Crystal & Symmetry & Method & Result \\
\hline
cubic Ba$_3$Ag$_4$Al$_4$ intermetallic & I$\bar{4}$3m & r²SCAN & magnetisation 0.032 T; spin polarisation at Fermi level -10 % \\
rhombohedral RbNa$_2$PuF$_6$ (rubidium sodium plutonium fluoride) & R3 & r2SCAN+U & energy above hull 69 meV/atom; density 4.89 g/cm³ \\
monoclinic AsCa$_2$InSb & P2$_1$/m & r2SCAN+rVV10 & absorption of a small sphere in water (400 to 700 nm) 21 μm²/μm³; absorption of a small sphere in water (700 to 1350 nm) 5.6 μm²/μm³ \\
monoclinic Ag$_2$GaCl$_6$ (silver gallium chloride) & C2/c & r2SCAN+rVV10 & volume 23.8 Å³/atom \\